DFT results

Crystal & Symmetry & Case & Functional & Remark & Result \\
\hline
β-germanium nitride & - & O-on-N substitution (site 1 of 2), 1 out of 16 & PBE+D3(BJ) & doubtful: it includes the strain energy of another functional's geometry & ΔE_sub -0.6 eV \\
orthorhombic K2GeAs2 & Ibam & neutral K vacancy, supercell of 30 atoms & r²SCAN & - & calculated largest gap near E_F 1.209 eV; calculated gap between the highest occupied and lowest unoccupied levels 0.000 eV \\
trigonal AlTi3N4 & P3m1 & (11-20) slab, film 8.0 angstroms in thickness & r²SCAN & doubtful: the cell isn't fully relaxed & electronic density of states near the Fermi level (within about 0.2 eV) 0.259 states/eV per atom \\
tetragonal chromium niobate & I-4m2 & - & AM05 & - & net spin moment 0.5 μB/atom \\
monoclinic BiSbTe3 & P2/m & freestanding sheet, 2 monolayers & r2SCAN+D3(BJ) & - & mean nearest-neighbour (NN) spacing 3.042 Å; thickness between the outermost atoms 17.93 Å; mean interlayer d-spacing 10.44 Å \\
monoclinic AgPS3 & C2/m & (010) slab, film 10.1 angstroms in thickness & RPBE & doubtful: it includes the strain energy of another functional's geometry & surface energy per unit area 0.1 J/m^2 \\
MoWSi4 & Cmmm & (100) surface, 9.0 Å film & optB86b-vdW & - & workfunction 4.5 eV \\
KNbF6 & P42/mcm & Mo substituting for Nb, 1 in 4 & PBE & - & total magnetic moment per cell 1 μB; maximum local spin moment 0.822 μB \\
cubic FeTi & Pm-3m & (110) slab, film 8.2 angstroms in thickness & PBEsol & - & electronic density of states near the Fermi level (within about 0.2 eV) 0.948 states/eV per atom \\
tetragonal Pt2FeMo & P4/mmm & - & PBEsol & - & lowest optical phonon frequency at Γ (imaginary shown as negative) 92.85 cm-1 \\
orthorhombic ordered Ge0.5Sn0.5O2 & Cmmm & - & vdW-DF & doubtful: it includes the strain energy of another functional's geometry & E_form -1.4 eV atom⁻¹ \\
TaMoN & P4/nmm & neutral Ta vacancy, 24-atom cell, from the pure elements & PBE & - & energy of formation 2.4 eV \\